At the SevenNet-l3i5 (machine-learned potential) level, MgRuIrGe (magnesium ruthenium iridium germanide) (F-43m) (remark: without LO-TO splitting) shows a highest zone-center phonon frequency of 266 cm⁻¹.

According to PBEsol, intermetallic CaMg5Pt6 (Cmmm) (remark: without LO-TO splitting) has a highest zone-center phonon frequency of 320 cm⁻¹.

At the MEAM (force field) level, intermetallic Pt5Ni7 (C2/m) (remark: without LO-TO splitting) shows a highest zone-center phonon frequency of 252 cm⁻¹.

According to EAM (force field), intermetallic AgCu2 (P3112) (remark: without LO-TO splitting) has a highest zone-center phonon frequency of 220 cm⁻¹.

According to MACE-MPA-0+D3(BJ) (machine-learned potential), CuAsSe2 (Pnma) (remark: without LO-TO splitting) has a highest zone-center phonon frequency of 240 cm⁻¹.

According to PBEsol, intermetallic BaIrCu (C2/m) (remark: without LO-TO splitting) has a highest zone-center phonon frequency of 237 cm⁻¹.

According to PET-OMat-S (machine-learned potential), intermetallic TiPt2CuAl2 (P2/m) (remark: without LO-TO splitting) has a highest zone-center phonon frequency of 414 cm⁻¹.

At the PBEsol level, Au2Cu2SnSb (gold copper tin antimonide) (I4mm) (remark: without LO-TO splitting) shows a highest zone-center phonon frequency of 184 cm⁻¹.

At the PBEsol level, intermetallic Mg4RhNi (P4/mmm) (remark: without LO-TO splitting) shows a highest zone-center phonon frequency of 320 cm⁻¹.

At the PBEsol level, CoPTe (Pmn21) (remark: without LO-TO splitting) shows a highest zone-center phonon frequency of 375 cm⁻¹.

At the rev-vdW-DF2 level, BaSeS (Cmcm) (remark: without LO-TO splitting) shows a highest zone-center phonon frequency of 345 cm⁻¹.

According to PET-MAD-S 1.6 (machine-learned potential), InTiF5 (indium titanium fluoride) (Imm2) (remark: without LO-TO splitting) has a highest zone-center phonon frequency of 595 cm⁻¹.